First-principles data

formula	symmetry	system	method	remark	result
hafnium(IV) oxide (HfO2)	Pca21	cleavage fracture on (100) planes, polar orthorhombic structure, axes b < c < a, cut between atomic planes 0.17 Å apart, with O outermost on both sides	DFT-r2SCAN	not checked against measurements; may depend on the slab's thickness; not fully relaxed	work of cleavage into two relaxed (1×1) surfaces 3.44 J/m²
zinc blende gallium monophosphide	-	sulfur-vacancy pair (S_P–V_Ga), charge -1, spin 1/2, about Cs symmetry, nucleus: Ga with 4 P at 2.33 to 2.38 Å, 2.33 Å from the atom with the most spin, mean of 2 alike	DD-PBE0 on HSE06 geometries	the isotropic part lacks core polarization	gallium-69 contact hyperfine constant -30.1 MHz; dipolar hyperfine coupling T(⁶⁹Ga) (A∥ = A_iso + 2T) 1.52 MHz